Simulation summary

formula; symmetry; method; result
NaSc3(H2PO3)6(HPO3)2; P-1; r²SCAN+rVV10; "crystal density 2.40 g/cm³; energy relative to the most stable decomposition products 4 meV atom⁻¹; cohesive energy 4.87 eV atom⁻¹"
SrAl2Se4; Cccm; HSE06 hybrid DFT; calculated VBM–CBM gap 4.10 eV
ordered GaSb0.25As0.75; P-43m; r²SCAN+rVV10; magnetic moment per atom 0.00 μ_B/atom
La5Si2Te2; Cmce; r2SCAN meta-GGA; E_form -1.21 eV atom⁻¹